Calculated properties

Calculations on rock-salt HfC (space group Fm-3m) with PET-OMAD-S (machine-learned potential) yield a formation energy from the elements of -1.01 eV atom⁻¹. In the lab, HfC (Fm-3m) shows a formation enthalpy of -230.3 kJ/mol (B1, 298 K).

Calculations on ordered AlAs0.25P0.75 (space group Pmm2, #25) with MACE-MPA-0 (machine-learned potential) yield a lowest zone-center optical phonon frequency (negative if imaginary) of 102.9 1/cm.

With hybrid DFT (HSE06), we obtain for In2N (space group R-3m, #166) a calculated bandgap of 0.00 eV.

With DFT (r2SCAN), we obtain for AlCdBa (space group I4/mmm, #139) a DOS near E_F (about ±0.2 eV) of 0.609 states/eV per atom.

Calculations on Bi4Zr4Ag3Zn (space group I4mm, #107) with hybrid DFT (HSE06) yield a formation energy from the elements of -0.23 eV atom⁻¹.

Calculations on ordered Sn0.2Ge0.8 (space group R3m, #160) (P = 3 GPa) with DFT-LDA yield a mean atomic volume of 23.0 A^3/atom.

With PET-OMAD-S (machine-learned potential), we obtain for InGaAl3N5 (space group Imm2) a mean atomic volume of 11.6 A^3/atom.

With DFT (PBEsol), we obtain for Zn3Hg3S2Te4 (space group P3m1, #156) a VRH shear modulus G of 16.85 GPa, an E_VRH of 45.38 GPa, an elastic stiffness coefficient c11 of 68.35 GPa, an elastic stiffness coefficient c12 of 38.66 GPa, an elastic stiffness coefficient c13 of 34.04 GPa and an elastic stiffness coefficient c33 of 95.55 GPa.

Calculations on Pb2PtCaO6 (space group Cmmm, #65) with DFT (r2SCAN) yield a d_max from Pb to its first coordination shell of 2.241 Å.

With hybrid DFT (HSE06), we obtain for PbSnS2 (space group R-3m) a calculated bandgap of 0.21 eV. In the lab, PbSnS2 (Pnma) shows an optical gap of 1.05 eV.

Calculations on Sn2HfS6 (space group R-3, #148) (P = 1.5 GPa) with PET-OMAD-S+D3(BJ) (machine-learned potential) (remark: without LO-TO splitting) yield a highest optical phonon frequency at Γ of 338 1/cm.

With DFT (PBEsol), we obtain for Ge5HfN8 (space group R-3m, #166) an elastic stiffness coefficient c13 of 103.8 GPa, an elastic stiffness coefficient c33 of 390.9 GPa, an elastic stiffness coefficient c44 of 126.2 GPa, a Poisson's ratio ν_H in the Hill approximation of 0.238, a polycrystalline P-wave velocity of 7.351 km/s and a polycrystalline transverse sound velocity of 4.312 km/s.

With r2SCAN+D3(BJ), we obtain for ordered In0.5Ga0.5P0.25Sb0.75 (space group Cm, #8) (P = 3 GPa) a mean atomic volume of 27.7 A^3/atom.

With DFT (r2SCAN), we obtain for Sn4EuCa (space group P2/m, #10) a mean atomic volume of 30.9 A^3/atom.

With DFT (r2SCAN), we obtain for IrAgCu3 (space group Cm) (+2.4% biaxial strain in the (001) plane) a DOS near E_F (about ±0.2 eV) of 0.548 states/eV per atom, an energy relative to the unstrained structure of 16.15 meV/atom and a ⟨σ_∥⟩ (tension positive) of 7.488 GPa.

With DFT (PBEsol), we obtain for Ga2PdY3 (space group P4/mmm, #123) a K_0 of 79 GPa.